DFT results

ordered Mg0.5Zn0.5S in I-42d, No. 122 was studied in G0W0 from r2SCAN (with r2SCAN's spin-orbit coupling added), where its calculated G0W0+SOC direct band gap equals 4.56 eV and its calculated energy of the minimum direct gap above E_g in G₀W₀ with SO coupling equals 0.00 eV.
SbS2 in C2/m, No. 12 was studied in G0W0 from r2SCAN (with r2SCAN's spin-orbit coupling added), where its calculated G0W0+SOC direct band gap equals 2.07 eV and its calculated energy of the minimum direct gap above E_g in G₀W₀ with SO coupling equals 0.37 eV.
NbO(AsO4) in P4/n was studied in G0W0 from r2SCAN (with r2SCAN's spin-orbit coupling added), where its calculated G0W0+SOC direct band gap equals 5.69 eV and its calculated energy of the minimum direct gap above E_g in G₀W₀ with SO coupling equals 0.21 eV.
Ag2SnTe2S in Cmc21 was studied in G0W0 from r2SCAN (with r2SCAN's spin-orbit coupling added), where its calculated G0W0+SOC direct band gap equals 0.45 eV and its calculated energy of the minimum direct gap above E_g in G₀W₀ with SO coupling equals 0.00 eV.
Within G0W0 from r2SCAN (with r2SCAN's spin-orbit coupling added), Mg2BeAsCl3 in P-3m1 is found to have a calculated G0W0+SOC direct band gap of 3.13 eV and a calculated energy of the minimum direct gap above E_g in G₀W₀ with SO coupling of 0.63 eV.
Na2ZrO3 in C2/c was studied in G0W0 from r2SCAN (with r2SCAN's spin-orbit coupling added), where its calculated G0W0+SOC direct band gap equals 7.21 eV and its calculated energy of the minimum direct gap above E_g in G₀W₀ with SO coupling equals 0.08 eV.
Within G0W0 from r2SCAN (with r2SCAN's spin-orbit coupling added), CdBe4Te5 in I-4, No. 82 is found to have a calculated G0W0+SOC direct band gap of 3.69 eV and a calculated energy of the minimum direct gap above E_g in G₀W₀ with SO coupling of 0.64 eV.
Cd4S7 in R3, No. 146 was studied in G0W0 from r2SCAN (with r2SCAN's spin-orbit coupling added), where its calculated G0W0+SOC direct band gap equals 2.56 eV and its calculated energy of the minimum direct gap above E_g in G₀W₀ with SO coupling equals 0.15 eV.
LiIn5Se8 in R-3m was studied in G0W0 from r2SCAN (with r2SCAN's spin-orbit coupling added), where its calculated G0W0+SOC direct band gap equals 0.83 eV and its calculated energy of the minimum direct gap above E_g in G₀W₀ with SO coupling equals 0.02 eV.
FrCdAs in P4/nmm, No. 129 was studied in G0W0 from r2SCAN (with r2SCAN's spin-orbit coupling added), where its calculated G0W0+SOC direct band gap equals 0.70 eV and its calculated energy of the minimum direct gap above E_g in G₀W₀ with SO coupling equals 0.04 eV.
W2TeSe3 in R3m was studied in G0W0 from r2SCAN (with r2SCAN's spin-orbit coupling added), where its calculated G0W0+SOC direct band gap equals 1.39 eV and its calculated energy of the minimum direct gap above E_g in G₀W₀ with SO coupling equals 0.14 eV.
Ca3GeSe2S2 in R-3m, No. 166 was studied in G0W0 from r2SCAN (with r2SCAN's spin-orbit coupling added), where its calculated G0W0+SOC direct band gap equals 2.81 eV and its calculated energy of the minimum direct gap above E_g in G₀W₀ with SO coupling equals 0.14 eV.
Within G0W0 from r2SCAN (with r2SCAN's spin-orbit coupling added), Ba5In3HfTa3O18 in P3m1, No. 156 is found to have a calculated G0W0+SOC direct band gap of 4.67 eV and a calculated energy of the minimum direct gap above E_g in G₀W₀ with SO coupling of 0.52 eV.
N2O3 in P-421m, No. 113 was studied in G0W0 from r2SCAN, where its calculated G0W0+SOC direct band gap equals 6.90 eV and its calculated energy of the minimum direct gap above E_g in G₀W₀ with SO coupling equals 0.00 eV.
Sr3MgCdSb2Te2 in R3m was studied in G0W0 from r2SCAN (with r2SCAN's spin-orbit coupling added), where its calculated G0W0+SOC direct band gap equals 1.57 eV and its calculated energy of the minimum direct gap above E_g in G₀W₀ with SO coupling equals 0.00 eV.
barite-type PbSO4 was studied in G0W0 from r2SCAN (with r2SCAN's spin-orbit coupling added), where its calculated G0W0+SOC direct band gap equals 6.36 eV and its calculated energy of the minimum direct gap above E_g in G₀W₀ with SO coupling equals 0.22 eV.